Calculated properties

Within r2SCAN+rVV10, tetragonal sodium gallium telluride NaGaTe₂ in I4/mcm is found to have an electron effective mass in the ab plane of 0.24 m_0 and a m$_e$*[001] of 0.21 m_0.
Within r2SCAN+U, MgZnNiTi$_3$O$_9$ in P3 is found to have an electron effective mass in the ab plane of 6.3 m_0.